Calculated properties

r2SCAN gives monoclinic Al2Au4Sr3 (C2/m) a mean Bader basin volume V_Bader of Sr of 19.4 Å^3, a mean Bader basin volume V_Bader of Au of 35.5 Å^3 and a mean Bader basin volume V_Bader of Al of 12.2 Å^3. r2SCAN predicts that orthorhombic Al2Zn3Ba (Cmcm) has an elastic modulus c44 of 14.7 GPa, an elastic modulus c55 of 26.2 GPa and an elastic modulus c66 of 41.5 GPa.